bare (0001) surface of α-Al$_2$O$_3$, Cl atom (bonded to Al of the surface) of the adsorbed product of the step MoCl5 → MoCl4* + Cl*, adsorption density 0.73 nm⁻²; HSE06 ΔSCF on r²SCAN+rVV10 geometries (remark: not checked against measurements; the product may have lower forms); core-level Cl 2p3/2 binding-energy shift (relative to Cl bonded to H in gaseous HCl): -3.92 eV
adsorbate-free Ir(111), Cl atom (bonded to 3 Ir of the surface) of reacted BCl3 (split into BCl2 (on Ir) and Cl (on Ir)), adsorption density 0.98 nm⁻²; RPBE ΔSCF on r²SCAN+rVV10 geometries (remark: not checked against measurements; other products may be lower); core-level Cl 2p3/2 binding-energy shift (relative to Cl bonded to B in gaseous BCl3, after adding the adsorbate-free surface's work function): -2.60 eV
a-HfO$_2$ with OH coverage of 6.7 nm⁻², Cl atom (bonded to Mo, and to Hf of the surface; accepting an H bond from O) of intact adsorbed MoOCl4, adsorption density 0.84 nm⁻²; PBEsol ΔSCF on r²SCAN+rVV10 geometries (remark: not checked against measurements; one small patch, and a learned potential made the glass; at best metastable, as a reacted form is lower; a bond of the surface opens); core-level Cl 2p3/2 binding-energy shift (relative to Cl bonded to Mo in gaseous MoOCl4): -2.56 eV
0.25 ML O(hcp)/Ru(0001)-(2×2), Cl atom (in Cl2Si; bonded to Si, and to Ru of the surface) of reacted SiCl4 (split into Cl2Si (on O and Ru) and 2 × Cl (on Ru)), adsorption density 0.99 nm⁻²; r²SCAN ΔSCF on r²SCAN+rVV10 geometries (remark: not checked against measurements; other products may be lower); core-level Cl 2p3/2 binding-energy shift (relative to Cl bonded to Si in gaseous SiCl4, after adding the adsorbate-free surface's work function): -2.74 eV; initial-state part of the Cl 2p3/2 shift (relative to Cl bonded to Si in gaseous SiCl4, after adding the adsorbate-free surface's work function): 0.18 eV; final-state (screening) part of the Cl 2p3/2 shift (relative to Cl bonded to Si in gaseous SiCl4, after adding the adsorbate-free surface's work function): -2.92 eV